Crystal & Symmetry & System & Method & Lattice thermal conductivity κ_L in the a direction [W m⁻¹ K⁻¹] & Lattice thermal conductivity along the b axis [W m⁻¹ K⁻¹] & κ_L,c [W m⁻¹ K⁻¹] \\
\hline
Sr2MnHfS5 & Cmc2_1, #36 & 300 K & r2SCAN & 2.5 & 0.93 & 0.87 \\